Calculated properties

According to DFT-LDA, NbMoSe4 (Cm) (remark: doubtful: it includes the strain energy of another functional's geometry) has a formation energy of -0.80 eV/atom.
At the PBE+D3(BJ) level, monoclinic TaNbW2SeS7 (Pm, monoclinic) shows a formation energy of -1.02 eV/atom.
Experimentally, MgI2 (P-3m1) has a formation enthalpy of -86 kcal/mol (298 K). At the DFT-LDA level, CdI2-type MgI2 (P-3m1) shows a formation energy of -1.52 eV/atom.
According to DFT (PBEsol), monoclinic HfTiGe2Si2 (C2, monoclinic) has a formation energy of -0.55 eV/atom.